{"compound": "4H-SiC", "space_group": "P63mc, no. 186", "system": "Rh_Si center, 4H polytype, charge +1, on the Si site with 4 C at 1.89 to 1.90 Å, atom: Rh with 4 C at 1.97 to 2.00 Å, part of the defect", "method": "r²SCAN ΔSCF", "remark": "such values missed their lab check, which had only other elements", "Rh 3d core-level shift with respect to the rhodium interstitial in the -1 charge state [eV]": 2.84, "initial-state Rh 3d binding-energy shift with respect to the Rh interstitial with charge -1 [eV]": 2.90, "core-hole screening contribution to the Rh 3d binding-energy shift with respect to the rhodium interstitial with charge -1 [eV]": -0.06}